Calculated properties

We ran r2SCAN meta-GGA on intermetallic Ca4Zn (No. 139) and found that its resistivity times mean free path along worst axis is 17.0 ×10⁻¹⁶ Ω m².

When intermetallic Pd12Pt3Zn (No. 123) is calculated with r2SCAN meta-GGA, the resistivity times mean free path along worst axis is 14.2 ×10⁻¹⁶ Ω m² and the spin polarisation of current is 16 %.

We ran r2SCAN meta-GGA on intermetallic MoNiPdPt (No. 99) and found that its resistivity times mean free path along worst axis is 11.9 ×10⁻¹⁶ Ω m².

When ordered BaPt3In0.5Ga0.5 (No. 166) is calculated with r2SCAN meta-GGA, the resistivity times mean free path along worst axis is 143 ×10⁻¹⁶ Ω m².

When Y3Cu4Si4 (Immm) is calculated with r2SCAN meta-GGA, the resistivity times mean free path along worst axis is 23.5 ×10⁻¹⁶ Ω m².

We ran r2SCAN meta-GGA on Sc6GeSe5 (No. 12) and found that its resistivity times mean free path along worst axis is 18.4 ×10⁻¹⁶ Ω m².

We ran r2SCAN meta-GGA on YScRuRh (P4mm) and found that its resistivity times mean free path along worst axis is 11.8 ×10⁻¹⁶ Ω m².

When Y2CoCu (P21/m) is calculated with r2SCAN meta-GGA, the resistivity times mean free path along worst axis is 35.7 ×10⁻¹⁶ Ω m².

We ran r2SCAN meta-GGA on LaCuAl4Ge2 (lanthanum copper aluminum germanide) (No. 166) and found that its resistivity times mean free path along worst axis is 78.8 ×10⁻¹⁶ Ω m².

When intermetallic Sr4ZnIn3 (No. 123) is calculated with r2SCAN meta-GGA, the resistivity times mean free path along worst axis is 24.7 ×10⁻¹⁶ Ω m².

When Sc2CuGe2 (scandium copper germanide) (No. 12) is calculated with r2SCAN meta-GGA, the resistivity times mean free path along worst axis is 34.8 ×10⁻¹⁶ Ω m² and the spin polarisation of current is 19 %.

When Ba2Pd2Al (R-3m) is calculated with r2SCAN+rVV10, the resistivity times mean free path along worst axis is 61.0 ×10⁻¹⁶ Ω m² and the spin polarisation of current is 10 %.

We ran r2SCAN meta-GGA on intermetallic Ba8Au3In2 (No. 65) and found that its resistivity times mean free path along worst axis is 39.9 ×10⁻¹⁶ Ω m².

We ran r2SCAN meta-GGA on intermetallic HfCu2 (No. 139) and found that its resistivity times mean free path along worst axis is 43.5 ×10⁻¹⁶ Ω m².

We ran r2SCAN meta-GGA on intermetallic Pd2Cu4Au5 (No. 2) and found that its resistivity times mean free path along worst axis is 14.8 ×10⁻¹⁶ Ω m².

When intermetallic Ni4Pd4Cu5 (No. 87) is calculated with r2SCAN meta-GGA, the resistivity times mean free path along worst axis is 14.7 ×10⁻¹⁶ Ω m² and the spin polarisation of current is 68 %.

When Ca6IrSb2 (calcium iridium antimonide) (No. 189) is calculated with r2SCAN+rVV10, the resistivity times mean free path along worst axis is 105 ×10⁻¹⁶ Ω m².

We ran r2SCAN meta-GGA on intermetallic SrPd6Ga4 (No. 187) and found that its resistivity times mean free path along worst axis is 18.9 ×10⁻¹⁶ Ω m².

We ran r2SCAN meta-GGA on intermetallic SrMgGa2Al (No. 119) and found that its resistivity times mean free path along worst axis is 37.1 ×10⁻¹⁶ Ω m².

We ran r2SCAN+rVV10 on Mg7Bi3N2 (magnesium bismuth nitride) (No. 65) and found that its resistivity times mean free path along worst axis is 28.7 ×10⁻¹⁶ Ω m².

We ran r2SCAN+rVV10 on La4Sb2AsSe (P2/m) and found that its resistivity times mean free path along worst axis is 33.6 ×10⁻¹⁶ Ω m².

When intermetallic LaNi2Ga4 (No. 62) is calculated with r2SCAN meta-GGA, the resistivity times mean free path along worst axis is 32.2 ×10⁻¹⁶ Ω m².

We ran r2SCAN meta-GGA on Ag3In2Ga5 (C2/c) and found that its resistivity times mean free path along worst axis is 23.1 ×10⁻¹⁶ Ω m².

When CaZnSi (calcium zinc silicide) (No. 194) is calculated with r2SCAN meta-GGA, the resistivity times mean free path along worst axis is 38.5 ×10⁻¹⁶ Ω m².